We ran HISS on a sheet of SnZnTe2 (remark: doubtful) and found that its electron affinity χ is 4.59 eV.
When the Ca2AlGeAs (010) surface (space group P2_1/m) (12.7 Å thick film) is calculated with EV93, the electron affinity χ is 2.79 eV.
When the (10-10) surface of SrNiO3 (space group P63mc) (13.9 Å film) is calculated with PBEsol, the electron affinity χ is 3.11 eV.
When the CsKSiH6 (110) surface (space group F-43m) (5.7 Å thick film) is calculated with PBEsol, the electron affinity χ is 1.93 eV.
When the (100) surface of Rb2CaCl2I2 (space group I4/mmm) (10.6 Å film) is calculated with r2SCAN, the electron affinity χ is 1.25 eV.
We ran MS-PBEl on the Cd2HgTe3 (010) surface (space group Imm2) (20.7 Å thick film) and found that its electron affinity χ is 4.28 eV.
We ran HSE03 on a sheet of NdBr3 (space group Cmcm) (1 layer) and found that its electron affinity χ is 4.98 eV.
We ran HSE06+D3 on a 2D form of Bi2S2Te (space group R-3m) (1L) and found that its electron affinity χ is 4.70 eV.
We ran HISS on the α-rubidium telluride (010) surface (space group Pnma) (8.2 Å thick film) and found that its electron affinity χ is 1.63 eV. Experimentally, Rb2Te (phase not stated) has an electron affinity of 0.5 eV.
When the YbZn2As2 (11-20) surface (space group P-3m1) (8.3 Å thick film) is calculated with HSE06, the electron affinity χ is 2.98 eV.
When the Zn2OSe (110) surface (space group I-42d) (3.6 Å thick film) is calculated with r2SCAN, the electron affinity χ is 3.38 eV.
When the (11-20) surface of SrNiH6 (space group R-3m) (7.0 Å film) is calculated with BEEF-vdW, the electron affinity χ is 3.88 eV.
We ran HSEsol on a sheet of AlAsSiS (space group P3m1) (3 layers) (remark: doubtful) and found that its electron affinity χ is 5.34 eV.
We ran PBEsol on the (010) surface of La2ZnTiO6 (space group P21/c) (11.2 Å film) and found that its electron affinity χ is 2.86 eV.
We ran r2SCAN on a sheet of Hf2PtS3Se3 and found that its electron affinity χ is 4.79 eV.
We ran HSE06 on the BeGeAs2 (110) surface (space group I-42d) (7.6 Å thick film) and found that its electron affinity χ is 4.55 eV.